Experimentally, Ti (P63/mmc) has a bulk modulus of 105.1 GPa (isothermal). When fcc titanium is calculated with DFT-PBE, the bulk modulus is 107 GPa.